Computed values

- Ti₄TaOs (C2/m), (001) surface plane: r2SCAN γ_surf 2.44 J/m2
- SrZn2O3 (Cmc21): r²SCAN0, of the electrons alone, at long wavelengths linear birefringence 0.021, index of refraction (n) 1.818
- HgIn₄As₄Se (R3m): HSE06+D3 theoretical lowest direct bandgap 0.44 eV, theoretical band gap in the presence of spin-orbit coupling 0.30 eV, mass density 6.27 g cm⁻³, decomposition energy (negative if stable) 8 meV atom⁻¹
- Sr2Ru3O10 (C2): r2SCAN theoretical band gap Eg 0.41 eV
- Ti₆O (P3̄1m): r2SCAN K0 142 GPa
- K2ZnO2 (Ibam): HSE06 theoretical lowest direct bandgap 3.71 eV
- ordered Mg₀.₂Zn₀.₈Te (I4̄): Slack's formula on r²SCAN's elastic constants Slack-model lattice thermal conductivity κL at 300 K 2.15 W m⁻¹ K⁻¹
- Mg₂Si₅N₈ (Cc), temperature: 600: HSE06 lattice part of the thermal conductivity parallel to c at 600 K (Boltzmann transport theory, HSE06 hybrid DFT) 6.58 W m⁻¹ K⁻¹
- CuGa₃As₂Te₂ (P4̄m2): perturbation theory (r²SCAN) clamped-ion permittivity ε∞ used for AMSET transport calculations 12.6
- La₃SnO₂ (I4/mmm): r2SCAN total magnetic moment per atom 0.00 μB/atom
- MgZr₃Zn₄ (I4/mmm): r2SCAN electron–phonon coupling constant times mean square phonon energy in r2SCAN 66 meV², ω_log 13.8 meV
- barium hexatitanate (P1̄), (100) surface plane: r2SCAN γ_surf 0.75 J/m2